Simulation summary

An ordered monolayer of the phosphonic acid C6H2F5O3P (R-PO(OH)2 → RPO3H* + ½ H2, R = pentafluorophenyl) on bare Al(111) surface (3.63 molecules per nm², 2 per cell) was studied in optB88-vdW on rev-vdW-DF2 geometries (remark: not checked against measurements; noisy by about 0.05 eV), where its φ (uncoated substrate) equals 4.21 eV.
Within optB88-vdW on rev-vdW-DF2 geometries, an ordered monolayer of the phosphonic acid C11H26NO3P (R-PO(OH)2 → RPO3H* + ½ H2, R = 11-aminoundecyl) on bare Ni(111) surface (3.85 molecules per nm², 1 per cell) (remark: not checked against measurements; noisy by about 0.05 eV) is found to have a φ (uncoated substrate) of 5.39 eV.